First-principles data

According to DFT-HSE06, a random solid solution of Y$_{1.5}$In$_{4.5}$WO$_{12}$ (R-3) has a calculated band gap with spin-orbit coupling of 3.99 eV.
At the DFT-r2SCAN level, a (10-11)-oriented ordered Zr$_{0.5}$Ti$_{0.5}$N surface (R-3m) (terminated by a half layer of Ti over N) shows a tensile surface stress averaged over directions of 0.2 N/m.
At the r2SCAN+U+rVV10 level, CoAlCl6 (C2) shows a layer thickness between outermost nuclei of 2.60 Å, a layer spacing in the crystal of 5.73 Å and a shortest contact between layers of 3.62 Å.
According to DFT-r2SCAN, lammerite (Cu$_3$(AsO$_4$)$_2$) has a nearest neighbours (As–O) of 1.68 Å and a nearest neighbours (Cu–O) of 1.92 Å.
According to DFT-r2SCAN, a (01-12)-oriented Sr$_3$GaRhO$_6$ surface (R-3c) (terminated by a half layer of SrGa over O) has a work function of 3.47 eV.
According to DFT-HSE06, a pair made of an iron-for-gallium substitution and a magnesium-for-gallium substitution in beta-Ga$_2$O$_3$ has a binding energy (positive if they attract) (Fe_Ga(+1) + Mg_Ga(0) → Fe_Ga–Mg_Ga(+1)) of 0.45 eV, a binding energy (positive if they attract) (Fe_Ga(0) + Mg_Ga(0) → Fe_Ga–Mg_Ga(0)) of 0.44 eV and a binding energy (positive if they attract) (Fe_Ga(0) + Mg_Ga(-1) → Fe_Ga–Mg_Ga(-1)) of 0.04 eV.
According to DD-RSH-CAM, a vacant nitrogen site in ordered Ga$_{0.75}$Al$_{0.25}$N (P-43m) has a transition level above valence band (+3/+2) of 0.87 eV, a transition level below conduction band (+3/+2) of 3.27 eV, a transition level above valence band (+2/+1) of 0.98 eV, a transition level below conduction band (+2/+1) of 3.16 eV, a transition level above valence band (+1/0) of 3.80 eV and a transition level below conduction band (+1/0) of 0.34 eV.
According to DFT-r2SCAN, a pair made of a silicon-for-gallium substitution and a nitrogen self-interstitial in wurtzite GaN has a binding energy (positive if they attract) (Si_Ga(+1) + N_i(+1) → Si_Ga–N_i(+2)) of -0.46 eV, a binding energy (positive if they attract) (Si_Ga(+1) + N_i(0) → Si_Ga–N_i(+1)) of 0.49 eV and a binding energy (positive if they attract) (Si_Ga(+1) + N_i(-1) → Si_Ga–N_i(0)) of 1.25 eV.
According to DFT-r2SCAN, the (110) surface of Ru2VGa (Fm-3m) (ending in Ru2VGa over Ru2VGa) has an outer atoms move out from slab middle (Ru) of -0.09 Å, an outer atoms move out from slab middle (V) of -0.16 Å and an outer atoms move out from slab middle (Ga) of 0.26 Å.
At the r2SCAN+rVV10 with HSE06 band edges level, a barium-for-cesium substitution in CsHoCdTe$_3$ (Cmcm) (in the growth regime where the defect forms most readily) shows a formation energy with Fermi level at valence band top (charge +1) of -0.42 eV, a formation energy with Fermi level at valence band top (charge 0) of 1.64 eV and a formation energy with Fermi level at valence band top (charge -1) of 3.38 eV.
At the r2SCAN with HSE06 band edges level, Al on Ge's site in MgGeN2 (Cm) (site 2a at 0.75 0 0.27, in equilibrium with the phases into which the crystal would decompose) (remark: further charges may be stable) shows a formation energy with Fermi level at valence band top (charge 0) of 1.32 eV and a formation energy with Fermi level at valence band top (charge -1) of 1.93 eV.
At the r2SCAN with HSE06 band edges level, C on O's site in orthorhombic Ba2SiO4 (Pnma) (site 4c at 0.49 0.25 0.58) shows a transition level above valence band (-1/-2) of 4.43 eV and a transition level below conduction band (-1/-2) of 1.99 eV.